Computed values

* MnPtTiO6 in P-31c: r²SCAN+U magnetic moment 0.00 μB per atom
* O8Pa3Pu in Pm-3m, no. 221: DFT-r2SCAN magnetic moment 0.58 μB per atom
* AlGa2Zr5 in I4/mcm, no. 140: DFT-r2SCAN magnetic moment 0.48 μB per atom
* Al2C2CrV3 in P3m1, no. 156: DFT-r2SCAN magnetic moment 0.00 μB per atom
* UO2 in Fm-3m: r²SCAN+U magnetic moment 0.00 μB per atom
* TiCrRhAl in F-43m: DFT-r2SCAN magnetic moment 0.50 μB per atom
* CrV2MoO6 in R3: r²SCAN+U magnetic moment 0.00 μB per atom
* Fe4Ge2Zr3 in P-62m, no. 189: DFT-r2SCAN magnetic moment 0.00 μB per atom
* tin tungstate in Cmmm, no. 65: DFT-r2SCAN magnetic moment 0.00 μB per atom
* S6Sb2Tl2U in P-1, no. 2: r²SCAN+rVV10 magnetic moment 0.00 μB per atom
* K4O8Pu3Sc in R-3m, no. 166: DFT-r2SCAN magnetic moment 0.94 μB per atom
* La3MgN3 in P4/mmm, no. 123: DFT-r2SCAN magnetic moment 0.04 μB per atom
* AgK2O12Pu3 in R-3m, no. 166: r²SCAN+U magnetic moment 0.06 μB per atom
* FePd14W in P4/mmm, no. 123: DFT-r2SCAN magnetic moment 0.28 μB per atom
* Sc4Al3 in P6/mmm: DFT-r2SCAN magnetic moment 0.10 μB per atom
* CoSc4 in I4/m, no. 87: DFT-r2SCAN magnetic moment 0.00 μB per atom
* Cs2F8Ni3 in C2/m, no. 12: r²SCAN+U magnetic moment 0.15 μB per atom
* I4MnNi in R-3m, no. 166: r²SCAN+U+rVV10 magnetic moment 0.50 μB per atom
* Sc4Fe3Al16 in P4/mmm: DFT-r2SCAN magnetic moment 0.00 μB per atom
* Gd2Hf2O7 in C2/m: DFT-r2SCAN magnetic moment 0.00 μB per atom
* Ag2Ca5Sr2 in Cmce, no. 64: DFT-r2SCAN magnetic moment 0.07 μB per atom
* CuSe6Br2 in P-1: r²SCAN+rVV10 magnetic moment 0.00 μB per atom
* CoPTa in Pnma, no. 62: DFT-r2SCAN magnetic moment 0.25 μB per atom
* Cs5S6V2 in C2/c, no. 15: r²SCAN+rVV10 magnetic moment 0.00 μB per atom